When an O atom (neighbours Ga at 1.80 Å (which has 4 O), Ga at 1.80 Å (4 O); 2.68 Å from the defect) at an O vacancy with one H 3.2 Å away (charge -1; as H on metal; the missing O was bonded to 3 Ga; the metals nearest to the vacant site are Ga at 1.6 Å, In at 1.8 Å, Ga at 2.1 Å, Ga at 3.1 Å and Ga at 3.4 Å) in amorphous In-Ga mixed oxide with a molar In-to-Ga ratio of 1:5 is calculated with LAK on r2SCAN geometries (remark: such values missed their lab check; a learned potential made the glass; metals trap two of the electrons, and in HSE06 such forms are almost never as stable as charge +1), the C_Q (e²qQ/h) of ¹⁷O is 5.05 MHz and the asymmetry parameter η of the electric field gradient tensor is 0.88. When the etch step (*N)2SiF2 + HCl(g) → (*N)SiClF2 + *NH (HCl breaking the Si-N back bond; once the site has reacted with 1 HF; the site also has a dative bond to *NH2) on β-Si3N4(0001) with 6.0 F and 6.0 NH per nm² (1.50 nm² cell) is calculated with rev-vdW-DF2//r2SCAN+rVV10 (remark: r2SCAN+rVV10 missed its lab check on barriers), the barrier height ΔE‡ above the adsorbed pre-reaction complex is 2.21 eV and the ΔETS vs. isolated reactants is 1.90 eV. When a surface Cu atom (bonded to 7 Cu, and to O of the adsorbate; 0.1 Å above the adsorbate-free surface's top heavy atom; one of 2 alike) beside the adsorbed product of the step H2O → OH* + H* (H2O dissociates at a bond to H) on bare Cu(110) (coverage 0.93 per nm²) is calculated with r2SCAN on r2SCAN+rVV10 geometries (remark: the product may have lower forms), the net Bader charge of the copper atom in the ground state is 0.26 e and the Bader charge on core-ionised Cu, counting the hole's positive charge is 0.74 e. When the reactant complex of the gas-phase ligand exchange Hf(N(CH3)2)4 + SiCl4 → Hf(N(CH3)2)3Cl + SiCl3N(CH3)2 (singlet spin state) is calculated with PW6B95-D3(BJ)//ωB97X-D3(BJ) (remark: not checked against measurements), the relative enthalpy at 298 K (vs. separated reactants) is -68.8 kJ mol⁻¹. We ran DFT (r2SCAN) on an O atom (bonded to 2 In and 2 Zn at 1.92 to 2.25 Å) in amorphous In-Zn mixed oxide with a molar In-to-Zn ratio of 1:2 (defect-free, melt-quenched sample 6) (remark: such values missed their lab check; a learned potential made the glass; the sign means little, as η is near 1) and found that its C_Q (e²qQ/h) of ¹⁷O is 1.52 MHz and its asymmetry parameter η of the electric field gradient tensor is 0.93. When the reaction HF(g) → HF(surface, split or whole) on rearranged amorphous SiO2 with free OH groups after adsorption of 5.5 HF/nm² (A = 1.45 nm² per surface cell) is calculated with RPBE//r2SCAN+rVV10 (remark: not checked against measurements; a rebuilt layer, which a real surface needn't reach; its edge-sharing tetrahedra may be unusually reactive; one patch of a glass that a learned potential made), the average reaction energy from 4.1 per nm² to this coverage is -0.38 eV. We ran RPBE//r2SCAN+rVV10 on the etch step (*GeH)(*Si)2SiH + Cl2(g) → (*Si)2SiHCl + *GeHCl (Cl2 breaking the Si-Ge dimer bond) on (2×1)-reconstructed Si0.5Ge0.5(100) surface with each dimer atom terminated by one hydrogen atom (Si site with initial bond lengths Si–H 1.49 Å, Si–Si 2.35 and 2.36 Å, Si–Ge 2.46 Å, cleavage of the 2.46 Å bond, 1.22 nm² surface cell) (remark: r2SCAN+rVV10 missed its lab check on barriers; a lower path may exist; for an etchant aimed at that atom, though a free one may go elsewhere; one random arrangement of the alloy) and found that its barrier height ΔE‡ above the adsorbed pre-reaction complex is 0.39 eV, its ΔETS vs. isolated reactants is 0.48 eV and its overall barrier height (largest energy of any state relative to any preceding state) is 0.48 eV. When an O atom (bonded to 2 Ga and 1 Zn at 1.83 to 1.89 Å) in amorphous Ga-Zn oxide (Ga:Zn = 2:1) (defect-free, quenched sample 5) is calculated with DFT (r2SCAN) (remark: such values missed their lab check; a learned potential made the glass), the C_Q (e²qQ/h) of ¹⁷O is 6.02 MHz and the asymmetry parameter η of the electric field gradient tensor is 0.30. We ran binary-encounter-Bethe (BEB) theory on G0W0 levels//ωB97X-D3(BJ) on gaseous GaMe (name: methylgallium) (remark: not checked against measurements) and found that its total electron-impact ionization cross section at 8 eV is 0.0222 Å², its total electron-impact ionization cross section at 10 eV is 0.540 Å², its total electron-impact ionization cross section at 12 eV is 1.01 Å², its total electron-impact ionization cross section at 15 eV is 1.93 Å², its total electron-impact ionization cross section at 20 eV is 3.56 Å² and its total electron-impact ionization cross section at 30 eV is 5.56 Å². We ran harmonic transition-state theory on optB88-vdW//rev-vdW-DF2 on the reaction IrF* → Ir* + F* on Al/Ir-terminated IrAl(110) precovered with 15.6 Al per nm² (lateral cell area: 1.02 nm²) (remark: the same calculation in rev-vdW-DF2 missed its lab check on clean surfaces' barriers; no saddle, as the path falls straight to the products) and found that its log10 k_fwd (s⁻¹) at 200 °C is 10.3, its log10 k_fwd (s⁻¹) at 300 °C is 10.6 and its log10 k_fwd (s⁻¹) at 400 °C is 10.9. When substitutional Mg on the Al site in RhAl (space group Pm-3m, cubic) (chemical potentials bounded by the elemental phases or spontaneous vacancy formation, competing compounds not considered) is calculated with DFT (r2SCAN) (remark: not checked against measurements), the heat of solution of bulk magnesium at the Rh-rich limit is -1.58 eV and the heat of solution of bulk magnesium at the Al-rich limit is 0.20 eV. When anatase TiO2 (I41/amd) with H on 1.56% of the O sites (9.1×10²⁰ cm⁻³) (periodic array of neutral dopants, at the undoped r2SCAN lattice, no spin-orbit coupling) is calculated with LAK on r2SCAN geometries (remark: not checked against measurements), the number of conduction electrons per impurity atom is 1. When the aqueous equilibrium [Pb(H2O)6]²⁺ + HPO4²⁻ ⇌ [Pb(HPO4)(H2O)4] + 2 H2O (ligand, in any protonation state: phosphate) is calculated with DLPNO-CCSD(T)/CBS//B3LYP-D4 plus ωB97M-V/SMD solvation with no outer waters (remark: the same calculation in ωB97M-V/SMD missed its lab check; the method's mean absolute error on like measurements is 9.5 log units), the log10 K_assoc at T = 25 °C is 14.4. We ran r2SCAN on PBEsol geometries on sulfur atoms randomly occupying ruthenium lattice sites in Ru (space group P63/mmc, hexagonal) (concentration of 6.2 per 100 host sites) and found that its approximate Ru share of the projected DOS at the Fermi level is 99 % and its approximate S share of the projected DOS at the Fermi level is 1 %. When Y/V-codoped HfO2 in the antipolar Pbca phase, 6.25 cation% Y and 6.25 cation% V (stress-free, Hf28Y2V2O64 SQS supercell, one configuration) is calculated with r2SCAN+rVV10 (remark: not checked against measurements), the ΔE vs. Pca2_1 is -7.3 meV per formula unit. We ran transition-state theory with Eckart tunneling on ωB97M-V//ωB97X-D3(BJ) on the gas-phase protolysis Cu(iPr-amd) + (CH3)3CNH2 → Cu((CH3)3CNH) + HiPr-amd (HiPr-amd: N,N'-diisopropylacetamidine, iPr-amd: N,N'-diisopropylacetamidinate) (remark: this method missed its lab check on rates; in ωB97M-V at 300 °C it's limited by the products' separation, so only an upper bound; overstated, as the saddle lies below the reactants; the pair may be trapped as a complex) and found that its log10 P_rxn (per collision, T = 100 °C, high-pressure limit) is -8.8, its log10 P_rxn (per collision, T = 200 °C, high-pressure limit) is -6.7, its log10 P_rxn (per collision, T = 300 °C, high-pressure limit) is -5.4 and its log10 P_rxn (per collision, T = 400 °C, high-pressure limit) is -4.5.